First-principles data

Compound & Symmetry & Functional & Result \\
\hline
Pu7GeBr12 & R-3, No. 148 & r2SCAN+U & mean Bader charge (Pu) 1.54 e; mean Bader charge (Ge) -1.92 e; mean Bader charge (Br) -0.74 e \\
Ta2O3(SO3)2 & P21/c, No. 14 & r2SCAN & mean Bader charge (Ta) 3.09 e; mean Bader charge (S) 2.70 e; mean Bader charge (O) -1.29 e \\
C15H14O2 & P-1, No. 2 & r2SCAN+rVV10 & mean Bader charge (C) 0.11 e; mean Bader charge (H) 0.05 e; mean Bader charge (O) -1.21 e \\
K3IrO5 & P3121 & r2SCAN & mean Bader charge (K) 0.86 e; mean Bader charge (Ir) 2.30 e; mean Bader charge (O) -0.98 e \\